r2SCAN+rVV10 gives a surface O atom (bonded to 3 Zn, and to Zr of the adsorbate; 0.1 Å above the adsorbate-free surface's top heavy atom; one of 2 alike) beside the adsorbed product of the step ZrCp(NMe2)3 → Zr(C5H5)(NMe2)2* + NMe2* on unfunctionalized (101̄0) face of ZnO in the wurtzite structure (coverage 0.75 × 10¹⁴ cm⁻²) (remark: the product may have lower forms) a d_min(O–Zn) of 1.99 Å, an O-Zn bond length (max) of 2.15 Å and a distance from surface O to the bonded Zr atom of the adsorbate of 2.09 Å.